Computed values

crystal	space group	case	method	result
BaPb2O5	C2/c	-	r2SCAN+rVV10	magnetic moment 0.0 μ_B/atom
(101)-oriented BaNiP surface	Pnma	no spin	r²SCAN	surface energy σ 0.7 J/m^2
PdPt2Rb2S4	Fmmm	-	r2SCAN+rVV10	theoretical band gap 1.0 eV
Ag2F4Mg	I4/mmm	-	rev-vdW-DF2	crystal density 5.55 g cm⁻³; energy relative to the most stable decomposition products 39 meV per atom
KNaO3Si	P21	-	r²SCAN	formation energy from the elements -2.5 eV per atom
NbO2Br	P21/m	(001) surface	band alignment in G0W0 (on r2SCAN's bands)	IP (G0W0, most stable surface) 8.58 eV; electron affinity from one-shot GW 5.10 eV
Ca2Si2Th	P4/mbm	-	the learned potential PET-MAD, at its own relaxed structure and not DFT's	equilibrium volume predicted by a machine-learned interatomic potential 26.35 Å^3/atom; ML-potential energy of formation for structures optimised with the same potential -0.352 eV per atom; formation energy with respect to competing phases, with relaxations and energies from the same ML interatomic potential 283 meV per atom
Rh2Sb2Sr	I4/mmm	-	r2SCAN+rVV10	formation energy from the elements -0.7 eV per atom